DFT results

Br4ClIZr2 [Cm, No. 8] by HSE06+D3 => calculated E_gap 1.08 eV